Calculated properties

Task: estimate the LAK on r2SCAN geometries result for an O atom (bonded to 3 In; 3.36 Å from the defect) at interstitial H (charge -1; as a hydroxyl; nearest metals Ga at 2.3 Å, In at 2.8 Å, In at 2.9 Å, In at 3.2 Å and In at 3.3 Å) in InGaZnO4 with an amorphous structure (remark: such values missed their lab check; a learned potential made the glass; it may ionize in a larger cell; metals trap two of the electrons, and in HSE06 such forms are almost never as stable as charge +1).
Answer: nuclear quadrupole coupling constant C_Q of ¹⁷O 4.22 MHz